When N2H4* → NH2NH* + H* on EtCp-precovered Rh(211) (1.7 EtCp/nm²) (1.78 nm² surface supercell) is calculated with harmonic transition-state theory on rev-vdW-DF2 (remark: this method missed its lab check on clean surfaces' barriers), the log10 of the forward rate constant in s⁻¹ at 200 °C is 8.2, the log10 of the forward rate constant in s⁻¹ at 300 °C is 9.1, the log10 of the forward rate constant in s⁻¹ at 400 °C is 9.7 and the log10 of the reverse rate constant in s⁻¹ at 300 °C, per site at unit coverages is 4.3.